First-principles data

According to PBE, diamond cubic Si (space group Fd-3m) has a bulk elastic modulus of 89 GPa. As measured, Si (Fd-3m) has a bulk modulus of 98.8 GPa (isothermal). According to PBE, molybdenum antimonide (MoSb) (space group No. 187) has an E_form of 0.34 eV atom⁻¹.